Simulation summary

## Ta₂SnO₆ in C2/c, #15
DFT (r2SCAN) results
shear modulus G: 71.4 GPa
Young's modulus of elasticity: 180 GPa
Poisson's ratio σ: 0.26
density: 8.20 g/cm³
bulk modulus −V(∂P/∂V): 121 GPa
universal anisotropy index A^U: 0.74